First-principles data

Calculations on the reaction SiHCl3(g) → SiHCl2* + Cl* (dissociative adsorption) at the two atoms of one dimer (bare Si and bare Si) on otherwise Cl-covered Si(001)-2×1 (2.36 nm² cell) with r2SCAN+rVV10 yield a R(Si-Si) in the transition-state geometry, new bond of 2.91 Å, a TS distance between the Cl and Si atoms that become bonded of 2.25 Å, a TS bond length of the Si–Cl bond that is cleaved of 2.27 Å and a νi(TS), lower bound of 81 1/cm.

With r2SCAN+rVV10, we obtain for the reaction Si2H6(g) → Si2H5* + H* (dissociative adsorption) at the two atoms of one dimer (bare Si and bare Si) on clean (2×1)-reconstructed Si0.5Ge0.5(001) under −2.0% epitaxial strain, matched to Si (2.36 nm² slab cell) (remark: one random arrangement of the alloy) a R(Si-Si) in the transition-state geometry, new bond of 2.91 Å, a TS distance between the H and Si atoms that become bonded of 1.63 Å, a TS bond length of the Si–H bond that is cleaved of 1.68 Å and a νi(TS), lower bound of 142 1/cm.

Calculations on the reaction SiH4(g) → SiH3* + H* (dissociative adsorption) at the two atoms of one dimer (bare Si and bare Si) on clean (2×1)-reconstructed Si0.75Ge0.25(001) under −1.0% epitaxial strain, matched to Si (2.36 nm² slab cell) with r2SCAN+rVV10 (remark: one random arrangement of the alloy) yield a R(Si-Si) in the transition-state geometry, new bond of 2.77 Å, a TS distance between the H and Si atoms that become bonded of 1.60 Å, a TS bond length of the Si–H bond that is cleaved of 1.73 Å and a νi(TS), lower bound of 177 1/cm.

Calculations on the reaction SiH2Cl2(g) → SiH2Cl* + Cl* (dissociative adsorption) at the two atoms of one dimer (bare Si and bare Si) on hydrogen-covered Si(001)-(2×1) surface, apart from the reaction site, with one carbon atom directly underneath that site (2.36 nm² slab cell) with r2SCAN+rVV10 yield a R(Si-Si) in the transition-state geometry, new bond of 3.02 Å, a TS distance between the Cl and Si atoms that become bonded of 2.39 Å, a TS bond length of the Si–Cl bond that is cleaved of 2.17 Å and a νi(TS), lower bound of 57 1/cm.